Computed values

| compound | theory | work of separation [J/m²] | shortest distance across [Å] | interface dipole [eV] |
|---|---|---|---|---|
| Sb2Te3(0001)/CsH(100) stack | r2SCAN+rVV10 | 0.23 | 3.79 | 1.36 |
| C2/m Ga2O3(100) on Fd-3m ZnFe2O4(100) | r2SCAN+rVV10 | 1.26 | 1.87 | -0.20 |